- free-standing HfO2 slab (parent phase: polar orthorhombic Pca21, orientation: (111), cation layers: 2), bulk P along [001], H2O surface density of 4 per 45 Å² on each of the two faces: r²SCAN+rVV10 (remark: not checked against measurements) mean bond length of O bound to 3 cations (at the polarization's negative face) 2.10 Å, mean Bader charge of O bound to 3 cations (at the polarization's negative face) -1.31 e, mean bond length of O bound to 4 cations (at the polarization's negative face) 2.18 Å, mean Bader charge of O bound to 4 cations (at the polarization's negative face) -1.34 e, mean bond length of OH bound to 1 cation (at the polarization's negative face) 2.05 Å, mean Bader charge of OH bound to 1 cation (at the polarization's negative face) -0.66 e